When Mg3STe2 [Imm2] is calculated with AK13 (remark: doubtful), the CBM effective mass is 0.58 m0.
When AuGaBrI3 [No. 1] is calculated with r2SCAN+D3(BJ) (remark: doubtful: this method may have relaxed the cell to another structure than the given one), the CBM effective mass is 0.79 m0.
We ran r2SCAN+D3(BJ) on InGaS3 (indium gallium sulfide) [No. 36] (uniaxial strain ∥ [001]: -1%) and found that its CBM effective mass is 0.24 m0.
When KMnCl3 (potassium manganese chloride) [No. 221] (under an applied pressure of 2 GPa) is calculated with r²SCAN (remark: doubtful), the CBM effective mass is 2.76 m0.
We ran PBEsol on Ag2ZnSiSSe3 [No. 8] (-1.2% biaxial strain parallel to (001)) and found that its CBM effective mass is 0.12 m0.
We ran LAK on ordered In0.2Al0.8As0.2P0.2Sb0.6 [No. 1] (ordered P1 structure with 80% unlike-atom pairs) and found that its CBM effective mass is 0.33 m0.
We ran GLLB-SC on Ba2PbTiO6 (barium lead titanium oxide) [No. 225] (+2% biaxial strain parallel to (001)) (remark: doubtful) and found that its CBM effective mass is 0.42 m0.
When YAuSnS3 (yttrium gold tin sulfide) [No. 63] (-0.75% biaxial strain parallel to (001)) is calculated with r²SCAN (remark: doubtful), the CBM effective mass is 0.37 m0.
When KGaTe2 (potassium gallium telluride) [No. 66] is calculated with LDA, the CBM effective mass is 0.98 m0.
When NO2 [P-1] (at 1.5 GPa) is calculated with LDA, the CBM effective mass is 2.06 m0.
We ran r2SCAN+D3(BJ) on ordered In0.6Al0.4As0.2Sb0.8 [No. 44] and found that its CBM effective mass is 0.06 m0.
When C8H6N2O2Se4 [P-1] is calculated with BEEF-vdW (remark: doubtful), the CBM effective mass is 1.01 m0.
When GaAl4BP6 [No. 8] (uniaxial strain ∥ [010]: +3%) is calculated with r²SCAN, the CBM effective mass is 0.38 m0.
We ran SCAN+rVV10 on ordered Rb2Se0.25S0.25Te0.5 [No. 10] and found that its CBM effective mass is 0.32 m0.
When AuSb3O6 [No. 10] (under an applied pressure of 10 GPa) is calculated with PBEsol, the CBM effective mass is 1.32 m0.
We ran r2SCAN+rVV10+SOC on C10H10F6ClN2P [No. 12] (remark: doubtful) and found that its CBM effective mass is 3.28 m0.
When LiBaYICl5 [No. 1] is calculated with r²SCAN, the CBM effective mass is 1.96 m0.
We ran r²SCAN on CS14 [No. 166] (-1.5% biaxial strain parallel to (0001)) and found that its CBM effective mass is 0.68 m0.
When SiGe5 [No. 11] is calculated with PBEsol (remark: doubtful: the gap is so narrow that the bands may be inverted), the CBM effective mass is 0.10 m0.
We ran LDA on SrPbSSe [No. 160] and found that its CBM effective mass is 0.22 m0.
When Cd5OTe4 [No. 119] is calculated with PBEsol, the CBM effective mass is 0.04 m0.
We ran TPSS on ordered GaP0.875Sb0.125 [No. 121] (+1.6% biaxial strain parallel to (001)) and found that its CBM effective mass is 0.14 m0.
When Cs4K2SbP [P-6m2] (+2% uniaxial strain along [0001]) is calculated with SCAN, the CBM effective mass is 0.20 m0.
We ran r2SCAN+D4 on C12H6N2O2S [No. 14] and found that its CBM effective mass is 5.66 m0.
When NaLi2AcP2 (sodium lithium actinium phosphide) [No. 164] is calculated with r²SCAN, the CBM effective mass is 0.48 m0.
We ran HSE06+D3(BJ) on SiF4 [No. 15] and found that its CBM effective mass is 0.64 m0.
When Li2SiSO6 [No. 146] is calculated with mBEEF, the CBM effective mass is 1.03 m0.
When AuAl3In2Se8 (gold aluminum indium selenide) [No. 81] is calculated with r²SCAN, the CBM effective mass is 0.19 m0.
We ran r²SCAN on Sr3Pb2O7 [I4/mmm] and found that its CBM effective mass is 0.30 m0.
Experiment gives HgSe (F-43m) an electron mass of 0.03 m_e (density-of-states). We ran r2SCAN+D3(BJ) on HgSe [Pnma] and found that its CBM effective mass is 0.28 m0.
When ZrS2 (zirconium sulfide) [No. 186] (-1% biaxial strain parallel to (0001)) is calculated with r2SCAN+rVV10 (remark: doubtful: the result may have an error that comes from the set-up or the analysis), the CBM effective mass is 0.72 m0.
When Sr2PbB3P3O15 [No. 5] (ε = +3% along [100], all other strain components zero) is calculated with PBEsol (remark: doubtful), the CBM effective mass is 2.67 m0.